Simulation summary

Crystal & Theory & Base-10 logarithm of the forward reaction rate constant in s⁻¹ at 200 °C & Base-10 logarithm of the forward reaction rate constant in s⁻¹ at 300 °C & Base-10 logarithm of the forward reaction rate constant in s⁻¹ at 400 °C & log10 of the reverse rate coefficient in s⁻¹ per surface site at 300 °C, for unit coverages of the reacting species & log10 of the reactive sticking probability at 300 °C \\
\hline
H$_{2}$O* dissociation to OH* + H* at the (321) surface of molybdenum & harmonic transition-state theory on RPBE//rev-vdW-DF2 & 8.5 & 9.2 & 9.7 & -5.6 & -2.3 \\